Computed values

H-type La2Si2O7 (space group P-1); r2SCAN shifted to the HSE06 gap; photon energy at which the direct absorption coefficient reaches 1 μm⁻¹ 6.67 eV; theoretical energy difference ΔE (absorption onset minus band gap) 0.12 eV; photon energy at which the direct absorption coefficient reaches 10 μm⁻¹ 7.12 eV; absorption coefficient at 589 nm from direct transitions 0.00 per μm; ideal solar cell efficiency η (thickness L = 0.5 μm, direct absorption) 0.0 %
AcCr3(BO3)4 (space group R32, rhombohedral); r2SCAN+U shifted to the HSE06 gap; photon energy at which the direct absorption coefficient reaches 1 μm⁻¹ 5.03 eV; theoretical energy difference ΔE (absorption onset minus band gap) 0.15 eV; photon energy at which the direct absorption coefficient reaches 10 μm⁻¹ 5.39 eV; absorption coefficient at 589 nm from direct transitions 0.00 per μm; ideal solar cell efficiency η (thickness L = 0.5 μm, direct absorption) 0.0 %
NaH2AsO4·H2O (space group P2_1/m, monoclinic); r2SCAN+rVV10 shifted to the HSE06 gap; photon energy at which the direct absorption coefficient reaches 1 μm⁻¹ 6.43 eV; theoretical energy difference ΔE (absorption onset minus band gap) 0.31 eV; photon energy at which the direct absorption coefficient reaches 10 μm⁻¹ 7.15 eV; absorption coefficient at 589 nm from direct transitions 0.00 per μm; ideal solar cell efficiency η (thickness L = 0.5 μm, direct absorption) 0.0 %
Na3CoSc3O8 (space group R-3m, rhombohedral); r2SCAN+U shifted to the HSE06 gap; photon energy at which the direct absorption coefficient reaches 1 μm⁻¹ 3.34 eV; theoretical energy difference ΔE (absorption onset minus band gap) 0.31 eV; photon energy at which the direct absorption coefficient reaches 10 μm⁻¹ 3.57 eV; absorption coefficient at 589 nm from direct transitions 0.00 per μm; ideal solar cell efficiency η (thickness L = 0.5 μm, direct absorption) 2.0 %
beta-MgCl2 (space group P-3m1); r2SCAN+rVV10 shifted to the HSE06 gap; photon energy at which the direct absorption coefficient reaches 1 μm⁻¹ 7.05 eV; theoretical energy difference ΔE (absorption onset minus band gap) 0.10 eV; photon energy at which the direct absorption coefficient reaches 10 μm⁻¹ 7.84 eV; absorption coefficient at 589 nm from direct transitions 0.00 per μm; ideal solar cell efficiency η (thickness L = 0.5 μm, direct absorption) 0.0 %
high-temperature clinopyroxene LiCrSi2O6; r2SCAN+U shifted to the HSE06 gap; photon energy at which the direct absorption coefficient reaches 1 μm⁻¹ 5.39 eV; theoretical energy difference ΔE (absorption onset minus band gap) 0.08 eV; photon energy at which the direct absorption coefficient reaches 10 μm⁻¹ 6.45 eV; absorption coefficient at 589 nm from direct transitions 0.00 per μm; ideal solar cell efficiency η (thickness L = 0.5 μm, direct absorption) 0.0 %
Na3ScBr6 (space group P-31c, trigonal); r2SCAN+rVV10 shifted to the HSE06 gap; photon energy at which the direct absorption coefficient reaches 1 μm⁻¹ 4.82 eV; theoretical energy difference ΔE (absorption onset minus band gap) 0.01 eV; photon energy at which the direct absorption coefficient reaches 10 μm⁻¹ 4.90 eV; absorption coefficient at 589 nm from direct transitions 0.00 per μm; ideal solar cell efficiency η (thickness L = 0.5 μm, direct absorption) 0.0 %
CaSeO4 (space group I41/amd); r2SCAN shifted to the HSE06 gap; photon energy at which the direct absorption coefficient reaches 1 μm⁻¹ 6.45 eV; theoretical energy difference ΔE (absorption onset minus band gap) 0.62 eV; photon energy at which the direct absorption coefficient reaches 10 μm⁻¹ 7.02 eV; absorption coefficient at 589 nm from direct transitions 0.00 per μm; ideal solar cell efficiency η (thickness L = 0.5 μm, direct absorption) 0.0 %
C18H8N4O2 (space group C2/m, monoclinic); r2SCAN+rVV10 shifted to the HSE06 gap; photon energy at which the direct absorption coefficient reaches 1 μm⁻¹ 3.27 eV; theoretical energy difference ΔE (absorption onset minus band gap) 0.48 eV; photon energy at which the direct absorption coefficient reaches 10 μm⁻¹ 3.59 eV; absorption coefficient at 589 nm from direct transitions 0.00 per μm; ideal solar cell efficiency η (thickness L = 0.5 μm, direct absorption) 3.5 %
Cs3K3CdCl8 (space group R-3m, rhombohedral); r2SCAN+rVV10 shifted to the HSE06 gap; photon energy at which the direct absorption coefficient reaches 1 μm⁻¹ 5.56 eV; theoretical energy difference ΔE (absorption onset minus band gap) 0.20 eV; photon energy at which the direct absorption coefficient reaches 10 μm⁻¹ 6.32 eV; absorption coefficient at 589 nm from direct transitions 0.00 per μm; ideal solar cell efficiency η (thickness L = 0.5 μm, direct absorption) 0.0 %
Cu3(TeO3)2Br2 (space group C2/m); r2SCAN+rVV10 shifted to the HSE06 gap; photon energy at which the direct absorption coefficient reaches 1 μm⁻¹ 3.39 eV; theoretical energy difference ΔE (absorption onset minus band gap) 0.34 eV; photon energy at which the direct absorption coefficient reaches 10 μm⁻¹ 3.43 eV; absorption coefficient at 589 nm from direct transitions 0.00 per μm; ideal solar cell efficiency η (thickness L = 0.5 μm, direct absorption) 1.7 %
K2MoI4O14 (space group C2/c, monoclinic); r2SCAN shifted to the HSE06 gap; photon energy at which the direct absorption coefficient reaches 1 μm⁻¹ 4.54 eV; theoretical energy difference ΔE (absorption onset minus band gap) 0.18 eV; photon energy at which the direct absorption coefficient reaches 10 μm⁻¹ 4.65 eV; absorption coefficient at 589 nm from direct transitions 0.00 per μm; ideal solar cell efficiency η (thickness L = 0.5 μm, direct absorption) 0.0 %
CsPbAsCl6 (space group P312, trigonal); r2SCAN+rVV10 shifted to the HSE06 gap; photon energy at which the direct absorption coefficient reaches 1 μm⁻¹ 4.13 eV; theoretical energy difference ΔE (absorption onset minus band gap) 0.07 eV; photon energy at which the direct absorption coefficient reaches 10 μm⁻¹ 4.33 eV; absorption coefficient at 589 nm from direct transitions 0.00 per μm; ideal solar cell efficiency η (thickness L = 0.5 μm, direct absorption) 0.0 %
Rb4In2S5 (space group P-1, triclinic); r2SCAN+rVV10 shifted to the HSE06 gap; photon energy at which the direct absorption coefficient reaches 1 μm⁻¹ 3.39 eV; theoretical energy difference ΔE (absorption onset minus band gap) 0.23 eV; photon energy at which the direct absorption coefficient reaches 10 μm⁻¹ 4.11 eV; absorption coefficient at 589 nm from direct transitions 0.00 per μm; ideal solar cell efficiency η (thickness L = 0.5 μm, direct absorption) 2.1 %
BaCu2(TeO3)2Cl2 (space group P21); r2SCAN shifted to the HSE06 gap; photon energy at which the direct absorption coefficient reaches 1 μm⁻¹ 3.38 eV; theoretical energy difference ΔE (absorption onset minus band gap) 0.00 eV; photon energy at which the direct absorption coefficient reaches 10 μm⁻¹ 3.70 eV; absorption coefficient at 589 nm from direct transitions 0.00 per μm; ideal solar cell efficiency η (thickness L = 0.5 μm, direct absorption) 1.8 %
Li3CrO4Cl (space group P4/nmm, tetragonal); r2SCAN shifted to the HSE06 gap; photon energy at which the direct absorption coefficient reaches 1 μm⁻¹ 4.23 eV; theoretical energy difference ΔE (absorption onset minus band gap) 0.25 eV; photon energy at which the direct absorption coefficient reaches 10 μm⁻¹ 4.38 eV; absorption coefficient at 589 nm from direct transitions 0.00 per μm; ideal solar cell efficiency η (thickness L = 0.5 μm, direct absorption) 0.0 %
AgNiF3 (space group Cmcm); r2SCAN+U shifted to the HSE06 gap; photon energy at which the direct absorption coefficient reaches 1 μm⁻¹ 4.82 eV; theoretical energy difference ΔE (absorption onset minus band gap) 1.10 eV; photon energy at which the direct absorption coefficient reaches 10 μm⁻¹ 5.92 eV; absorption coefficient at 589 nm from direct transitions 0.00 per μm; ideal solar cell efficiency η (thickness L = 0.5 μm, direct absorption) 0.0 %
Sr2(CN2)I2 (space group C2/m, monoclinic); r2SCAN+rVV10 shifted to the HSE06 gap; photon energy at which the direct absorption coefficient reaches 1 μm⁻¹ 5.38 eV; theoretical energy difference ΔE (absorption onset minus band gap) 0.38 eV; photon energy at which the direct absorption coefficient reaches 10 μm⁻¹ 5.62 eV; absorption coefficient at 589 nm from direct transitions 0.00 per μm; ideal solar cell efficiency η (thickness L = 0.5 μm, direct absorption) 0.0 %
KSnF5 (space group C2/c, monoclinic); r2SCAN shifted to the HSE06 gap; photon energy at which the direct absorption coefficient reaches 1 μm⁻¹ 7.70 eV; theoretical energy difference ΔE (absorption onset minus band gap) 0.49 eV; photon energy at which the direct absorption coefficient reaches 10 μm⁻¹ 8.17 eV; absorption coefficient at 589 nm from direct transitions 0.00 per μm; ideal solar cell efficiency η (thickness L = 0.5 μm, direct absorption) 0.0 %
X1-neodymium oxyorthosilicate; r2SCAN shifted to the HSE06 gap (remark: 4f levels left out); photon energy at which the direct absorption coefficient reaches 1 μm⁻¹ 6.56 eV; theoretical energy difference ΔE (absorption onset minus band gap) 0.18 eV; photon energy at which the direct absorption coefficient reaches 10 μm⁻¹ 6.79 eV; absorption coefficient at 589 nm from direct transitions 0.00 per μm; ideal solar cell efficiency η (thickness L = 0.5 μm, direct absorption) 0.0 %
C14H12Cl4Sn (space group C2/c); r2SCAN+rVV10 shifted to the HSE06 gap; photon energy at which the direct absorption coefficient reaches 1 μm⁻¹ 4.04 eV; theoretical energy difference ΔE (absorption onset minus band gap) 0.32 eV; photon energy at which the direct absorption coefficient reaches 10 μm⁻¹ 4.05 eV; absorption coefficient at 589 nm from direct transitions 0.00 per μm; ideal solar cell efficiency η (thickness L = 0.5 μm, direct absorption) 0.0 %
NaCr2MoF8 (space group C2/m, monoclinic); r2SCAN+U shifted to the HSE06 gap; photon energy at which the direct absorption coefficient reaches 1 μm⁻¹ 3.51 eV; theoretical energy difference ΔE (absorption onset minus band gap) 0.09 eV; photon energy at which the direct absorption coefficient reaches 10 μm⁻¹ 5.68 eV; absorption coefficient at 589 nm from direct transitions 0.00 per μm; ideal solar cell efficiency η (thickness L = 0.5 μm, direct absorption) 1.2 %
C24H18N4 (space group P-1, triclinic); r2SCAN+rVV10 shifted to the HSE06 gap; photon energy at which the direct absorption coefficient reaches 1 μm⁻¹ 3.50 eV; theoretical energy difference ΔE (absorption onset minus band gap) 0.31 eV; photon energy at which the direct absorption coefficient reaches 10 μm⁻¹ 3.72 eV; absorption coefficient at 589 nm from direct transitions 0.00 per μm; ideal solar cell efficiency η (thickness L = 0.5 μm, direct absorption) 1.2 %
ordered Hg0.5Cd0.5Se2C2N2 (space group I-4, tetragonal); r2SCAN shifted to the HSE06 gap; photon energy at which the direct absorption coefficient reaches 1 μm⁻¹ 3.54 eV; theoretical energy difference ΔE (absorption onset minus band gap) 0.29 eV; photon energy at which the direct absorption coefficient reaches 10 μm⁻¹ 3.65 eV; absorption coefficient at 589 nm from direct transitions 0.00 per μm; ideal solar cell efficiency η (thickness L = 0.5 μm, direct absorption) 1.1 %